First-principles data

At the transition-state theory on r²SCAN+rVV10 level, MoCl5 adsorbed on a full inhibitor layer of aniline (bound by aniline → C6H6N* + H*; 1.4 per nm²), less one molecule per cell, on amorphous SiO₂ after drying, with exposed, strained Si and a free OH coverage of 1.4 per nm² (simulation cell cross-section 1.45 nm²) (remark: not checked against measurements; one patch of a glass that a learned potential made; the slab has a lower form; with estimated vibrations) shows an Ea(molecular desorption, 400 °C) in the Arrhenius rate law of 0.87 eV, a log₁₀ of the Arrhenius prefactor for desorption of the intact molecule, in s⁻¹, at 400 °C of 17.3, a 250 °C rate constant for desorption as the intact molecule, as log10(k/s⁻¹) of 8.9, a 400 °C rate constant for desorption as the intact molecule, as log10(k/s⁻¹) of 10.8 and a 550 °C rate constant for desorption as the intact molecule, as log10(k/s⁻¹) of 11.9.

According to transition-state theory on rev-vdW-DF2//r²SCAN+rVV10, (ethylcyclopentadienyl)(pyrrolyl)ruthenium adsorbed on a full inhibitor layer of aniline (bound by aniline → C6H6N* + ½ H2; 1.9 per nm²), less one molecule per cell, on bare Ru(0001) (1.57 nm² cell) (remark: not checked against measurements; with estimated vibrations) has an Ea(molecular desorption, 250 °C) in the Arrhenius rate law of 3.32 eV, a 150 °C rate constant for desorption as the intact molecule, as log10(k/s⁻¹) of -21.5, a 250 °C rate constant for desorption as the intact molecule, as log10(k/s⁻¹) of -13.9 and a 350 °C rate constant for desorption as the intact molecule, as log10(k/s⁻¹) of -8.8.

According to transition-state theory on rev-vdW-DF2//r²SCAN+rVV10, tetrakis(tert-butoxo)hafnium adsorbed on a full inhibitor layer of trimethoxy(propyl)silane (bound by Si(nPr)(OMe)3 → SiC5H13O2* + CH2O* + ½ H2; 2.0 per nm²), less one molecule per cell, on clean W(110) surface (simulation cell cross-section 1.48 nm²) (remark: not checked against measurements; the reference layer relaxed to a lower form; with estimated vibrations) has an Ea(molecular desorption, 250 °C) in the Arrhenius rate law of 0.97 eV, a 150 °C rate constant for desorption as the intact molecule, as log10(k/s⁻¹) of 9.2, a 250 °C rate constant for desorption as the intact molecule, as log10(k/s⁻¹) of 11.5 and a 350 °C rate constant for desorption as the intact molecule, as log10(k/s⁻¹) of 13.0.

According to transition-state theory on r²SCAN+rVV10, tricarbonyl(cycloheptatriene)molybdenum adsorbed on non-crystalline Si₃N₄ with 4.3 surface NH₂ and 4.3 surface NH per square nanometer (simulation cell cross-section 1.16 nm²) (remark: not checked against measurements; one patch of a glass that a learned potential made; the slab has a lower form) has an Ea(molecular desorption, 250 °C) in the Arrhenius rate law of 0.81 eV, a log₁₀ of the Arrhenius prefactor for desorption of the intact molecule, in s⁻¹, at 250 °C of 17.8, a 150 °C rate constant for desorption as the intact molecule, as log10(k/s⁻¹) of 8.1, a 250 °C rate constant for desorption as the intact molecule, as log10(k/s⁻¹) of 10.0, a 350 °C rate constant for desorption as the intact molecule, as log10(k/s⁻¹) of 11.2 and a 450 °C rate constant for desorption as the intact molecule, as log10(k/s⁻¹) of 12.1.

At the transition-state theory on optB88-vdW//r²SCAN+rVV10 level, WF6 adsorbed on a full inhibitor layer of acetic acid (bound by AcOH + OH* → C2H3O2* + H2O; 5.4 per nm²), less one molecule per cell, on amorphous Al₂O₃ with 7.2×10¹⁴ OH/cm² (simulation cell cross-section 1.11 nm²) (remark: not checked against measurements; one patch of a glass that a learned potential made; the reference layer relaxed to a lower form; the slab has a lower form; with estimated vibrations) shows an Ea(molecular desorption, 400 °C) in the Arrhenius rate law of 0.52 eV, a 250 °C rate constant for desorption as the intact molecule, as log10(k/s⁻¹) of 10.5, a 400 °C rate constant for desorption as the intact molecule, as log10(k/s⁻¹) of 11.6 and a 550 °C rate constant for desorption as the intact molecule, as log10(k/s⁻¹) of 12.3.

At the transition-state theory on optB88-vdW//r²SCAN+rVV10 level, pivalic acid adsorbed on amorphous HfO₂ with 6.7×10¹⁴ OH/cm² (simulation cell cross-section 1.19 nm²) (remark: not checked against measurements; one patch of a glass that a learned potential made) shows an Ea(molecular desorption, 250 °C) in the Arrhenius rate law of 1.51 eV, a 150 °C rate constant for desorption as the intact molecule, as log10(k/s⁻¹) of 0.2, a 250 °C rate constant for desorption as the intact molecule, as log10(k/s⁻¹) of 3.7, a 350 °C rate constant for desorption as the intact molecule, as log10(k/s⁻¹) of 6.0 and a 450 °C rate constant for desorption as the intact molecule, as log10(k/s⁻¹) of 7.6.